We ran r2SCAN on a Zn atom (neighbours O at 1.88, 1.89, 1.97 and 2.13 Å; nearest metal Ga at 2.92 Å; 4.53 Å from the defect) at an O vacancy (charge +1; the missing O was bonded to 1 Ga and 2 Zn; nearest metals Zn at 1.8 Å, Ga at 1.8 Å, Zn at 2.3 Å, Zn at 2.6 Å and Zn at 3.2 Å) in amorphous InGaZnO4 (remark: a learned potential made the glass; it may ionize in a larger cell; this form is never the stable one in HSE06) and found that its s-projected atomic spin population (PAW sphere) is 0.004 electrons, its p-orbital spin population in the atom's PAW sphere is 0.003 electrons and its d-orbital spin population in the atom's PAW sphere is 0.001 electrons.